Ba$_{2}$SrSi$_{6}$ [#164] was studied in LDA (remark: doubtful: it includes the strain energy of another functional's geometry), where its E$_{f}$ equals -0.44 eV atom⁻¹.
Lu2ScIn9 [P-3m1] (-1.6% biaxial strain in the (11-20) plane) was studied in PBE, where its strain perpendicular to the (11$\bar{2}$0) plane equals 1.456 %.
Within HSE06, Al$_{2}$InGaS$_{6}$ [#187] (with the lattice vectors of Sc$_{2}$InGaS$_{6}$) is found to have a calculated E$_{gap}$ of 0.89 eV.
Within PBE, Ga$_{2}$AsBi [#115] ((110) in-plane biaxial strain of -2.25%) is found to have a lowest q = 0 optical phonon frequency ν$_{opt}$ (minus sign if imaginary) of 41.43 1/cm.